Calculated properties

AlGaS4Tl2 in I-4 by r2SCAN shifted to the HSE06 gap+SOC -> RI at 589 nm (polarization ⊥ c) 2.81, refractive index for 589 nm light polarised parallel to the c-axis 2.56